Simulation summary

## α-cristobalite SiO₂(101) with OSiMe3 and OH coverages of 2.4 and 2.4 nm⁻², C atom (bonded to 3 H and C; one of 2 alike) of intact adsorbed AlMe2(OiPr), coverage 0.61 per nm²
PBEsol ΔSCF on r2SCAN+rVV10 geometries results
remark: not checked against measurements; one of several forms of this termination
core-level C 1s binding-energy shift (relative to C bonded to 3 H and C in gaseous AlMe2(OiPr)): -1.36 eV